DFT results

When PtGeTe (Pca21) is calculated with r2SCAN+D4, the formation energy from the elements is -0.50 eV/atom.